Calculated properties

## gold monoselenide (Fm$\bar{3}$m)
DFT-LDA results
remark: doubtful: it includes the strain energy of another functional's geometry
energy per atom referenced to form 1 in space group C2/m: 74.53 meV/atom

## bismuth monoiodide (P6$_{3}$/mmc)
PW91 results
remark: doubtful: it includes the strain energy of another functional's geometry
energy per atom referenced to form 1 in space group C2/m: 710.6 meV/atom